N2H4* on Ir(211) at an acac precoverage of 1.6 nm⁻², 1.82 nm² cell, acac: acetylacetonate
functional: rev-vdW-DF2
remark: the layer rearranges into a higher form than its reference, and a lower one may exist; the layer has a lower arrangement that the search missed; the search may have missed a lower arrangement of the layer
nearest surface Ir distance from adsorbate N: 2.14 Å
longest N-H bond length in the adsorbate: 1.05 Å
N–N bond distance in the adsorbate: 1.48 Å